Simulation summary

Calculations on hexagonal MoN (molybdenum mononitride) in No. 194 with MVS yield a density of states within about 0.4 eV of the Fermi level of 0.423 states/eV per atom.

Calculations on neutral Ag_Rh (site 2 of 3) in tetragonal Sr2Rh4AgSn3 in No. 115 (30-atom host supercell, chemical potentials taken from the elemental phases) with WC (remark: doubtful: it includes the strain energy of another functional's geometry) yield a formation energy of 0.9 eV.

With hybrid DFT (HSE06), we obtain for Ca2PdCuP2 in P-6m2 (remark: doubtful) a density of states within about 0.4 eV of the Fermi level of 0.177 states/eV per atom.

With DFT-PBEsol, we obtain for BaAgPdZn2 in F222 a bulk modulus of 61 GPa.

Calculations on Sr3Mg2Cd2La in I4mm with PET-MAD-S 1.6 (machine-learned potential) yield a transverse speed of sound in a polycrystal of 1.874 km/s and an elastic Debye temperature of 192.5 K.

With DFT-PBEsol, we obtain for Ca_La in orthorhombic LaYPt2 in No. 38 (1 out of 6) a substitution energy of 0.5 eV.

With rSCAN, we obtain for hexagonal HfScNbB6 in No. 187 a density of states within about 0.4 eV of the Fermi level of 0.110 states/eV per atom.

Calculations on tetragonal Pd14AuBi in No. 123 with r2SCAN+SOC yield a density of states within about 0.4 eV of the Fermi level of 1.289 states/eV per atom.

With WC, we obtain for tetragonal AlAsS4 in No. 82 a mean electron effective mass of 0.82 electron masses.

With HSE03, we obtain for a two-dimensional crystal of orthorhombic LiZnCl3 in No. 36 (number of layers: 3) a calculated band gap of 5.8 eV.

With hybrid DFT (HSE06), we obtain for neutral V_Mo (8-fold site) in orthorhombic TiMo in No. 59 (titanium-rich, 32 atoms/cell) (remark: doubtful: it includes the strain energy of another functional's geometry) a formation energy of 2.6 eV.

Calculations on Cs2MnCl4 in C2/m with SOGGA yield a largest spin moment on one atom of 4.377 μB. As measured, Cs2MnCl4 (α (low-temperature, K2NiF4 type), I4/mmm) has an ordered moment of 4.9 μB (for Mn, 4.2 K, neutron diffraction).